DFT results

Crystal & Space group & Functional & Result \\
\hline
PtCu4Si & C2/m, no. 12 & DFT (r2SCAN) & states at the Fermi level per eV per atom of its element (Pt 5d) 0.33; states at the Fermi level per eV per atom of its element (Cu 3d) 0.12; states at the Fermi level per eV per atom of its element (Si 3p) 0.46 \\
Ca2LaPaBi4 & P2/m & r²SCAN+rVV10 & volume 33.8 Å³ per atom \\